Simulation summary

| formula | symmetry | functional | remark | energy of formation [eV per atom] |
|---|---|---|---|---|
| Mg2SeS3 | Pm | r2SCAN+D4 | doubtful: it includes the strain energy of another functional's geometry | -1.03 |